DFT results

With optB88-vdW, we obtain for tetragonal RhPd3 (I4/mmm) (in the unit cell of RhCu3) an electronic density of states near the Fermi level (within about 0.2 eV) of 1.649 states/eV per atom and a mean Fermi speed of 2.965 10⁵ m/s.
With DFT-LDA, we obtain for rhombohedral V3Mo3Au2 (R32) (remark: doubtful) an electronic density of states near the Fermi level (within about 0.2 eV) of 1.299 states/eV per atom.
With HSE06 hybrid DFT, we obtain for tetragonal Mo4C (I41/amd) an electronic density of states near the Fermi level (within about 0.2 eV) of 0.551 states/eV per atom.
With vdW-DF-cx, we obtain for Ga3NPAs (P3m1) (at 15 GPa) an electronic density of states near the Fermi level (within about 0.2 eV) of 0.079 states/eV per atom.
With MS-PBEl, we obtain for tetragonal TiRh2In (P4/mmm) an electronic density of states near the Fermi level (within about 0.2 eV) of 0.608 states/eV per atom and a mean Fermi speed of 3.476 10⁵ m/s.
Calculations on hexagonal BaAuGe (P63/mmc) with DFT (PBEsol) yield an electronic density of states near the Fermi level (within about 0.2 eV) of 0.833 states/eV per atom, an unscreened plasma energy averaged over polarisation directions of 4.304 eV, an in-plane Drude plasma frequency of 5.128 eV, a Drude ħω_p (c-axis component) of 1.727 eV, an orientationally averaged ρλ figure of merit of 15.18 10⁻¹⁶ Ω m² and a ρλ perpendicular to the c-axis of 11.22 10⁻¹⁶ Ω m².
Calculations on orthorhombic Ti2Si3 (Fdd2) with vdW-DF2 yield an electronic density of states near the Fermi level (within about 0.2 eV) of 0.608 states/eV per atom.
Calculations on monoclinic CrCuTe4 (P2/m) ((100)-plane biaxial strain: -1.5%) with HSE06 hybrid DFT yield an electronic density of states near the Fermi level (within about 0.2 eV) of 0.200 states/eV per atom, a degree of spin polarisation around EF of 13.76 %, a maximum local spin moment of 3.348 Bohr magnetons, a strain energy Es of 3.360 meV per atom and a half-trace of the in-plane stress tensor (compression negative) of -1.338 GPa.
With DFT-LDA, we obtain for rhombohedral Hf3N2 (R-3m) (in the unit cell of Ti3N2) an electronic density of states near the Fermi level (within about 0.2 eV) of 0.330 states/eV per atom.
With r2SCAN meta-GGA, we obtain for orthorhombic BAl2PAs2 (Immm) an electronic density of states near the Fermi level (within about 0.2 eV) of 0.356 states/eV per atom.
Calculations on hexagonal PdInBi (P63mc) with r2SCAN+rVV10 yield an electronic density of states near the Fermi level (within about 0.2 eV) of 0.467 states/eV per atom.
With MS1, we obtain for orthorhombic Zr7Cr (Cmmm) (in the unit cell of Ta7Cr) an electronic density of states near the Fermi level (within about 0.2 eV) of 1.156 states/eV per atom.
With TASK, we obtain for rhombohedral WAg5 (R32) (remark: doubtful: the cells may be in different spin or electronic states, so their differences needn't come from the stated change) an electronic density of states near the Fermi level (within about 0.2 eV) of 0.830 states/eV per atom.
Calculations on niobium gallium carbide MAX phase (P63/mmc) ((0001)-plane biaxial strain: -1.5%) with HISS yield an electronic density of states near the Fermi level (within about 0.2 eV) of 0.309 states/eV per atom, a strain energy Es of 7.314 meV per atom and a half-trace of the in-plane stress tensor (compression negative) of -5.795 GPa.
Calculations on tetragonal Co2PtNi (I4/mmm) ((100)-plane biaxial strain: -3%) with HISS (remark: doubtful: the run may have ended in a false, metastable or unconverged electronic or spin state) yield an electronic density of states near the Fermi level (within about 0.2 eV) of 0.301 states/eV per atom, a degree of spin polarisation around EF of -37.95 %, a maximum local spin moment of 2.191 Bohr magnetons, a strain energy Es of 41.16 meV per atom and a half-trace of the in-plane stress tensor (compression negative) of -1.836 GPa.
Calculations on B2 RhAl (Pm-3m) (+1% biaxial strain in the (111) plane) with DFT-LDA yield an electronic density of states near the Fermi level (within about 0.2 eV) of 0.295 states/eV per atom, a mean Fermi speed of 5.386 10⁵ m/s, a strain energy Es of 3.288 meV per atom and a half-trace of the in-plane stress tensor (compression negative) of 4.092 GPa.